DFT results

Task: estimate the r2SCAN+rVV10 result for a Ge(N) center (site 3 of 3) in Y2C3N6 (C2/m, monoclinic) (1 in 18).
Answer: net spin moment of the cell 1 μB and largest spin moment on one atom 0.086 μB

Task: estimate the r2SCAN result for Ta2S5 (C2/c, monoclinic).
Answer: formation energy -0.93 eV/atom

Task: estimate the HLE17 result for the (0001) surface plane of Co2Si3 (P-3m1, trigonal) (9.3 Å film) (remark: doubtful: a missing or small moment may come from starting with too little spin, or none).
Answer: density of states within about 0.2 eV of the Fermi level 0.739 states/eV per atom

Q: What does LDA give for a Se(S) center (site 4 of 6) in cadmium(II) sulfide (Cm, monoclinic) (1 in 24) (remark: doubtful: it includes the strain energy of another functional's geometry)?
A: The substitution energy is 0.33 eV.

Q: What does HSE06 give for a Sc(Zr) center in HfZrIr4Zn2 (P4/mmm, tetragonal) (1 in 4) (remark: doubtful)?
A: The density of states within about 0.4 eV of the Fermi level is 0.124 states/eV per atom.

Q: What does LDA give for Rb4NaAgLi2Te4 (I-42m, tetragonal)?
A: The volume is 31.0 Å³/atom.

Task: estimate the r2SCAN+SOC result for the (010) surface plane of V3Mo (Cmcm, orthorhombic) (4.2 Å film).
Answer: surface energy 2.79 J/m2

Task: estimate the OFR2 result for TaRu3Si2 (P4/mmm, tetragonal) (remark: doubtful: the average over energy may be far from the value at the Fermi level itself, and can even change the other way).
Answer: density of states within about 0.4 eV of the Fermi level 0.524 states/eV per atom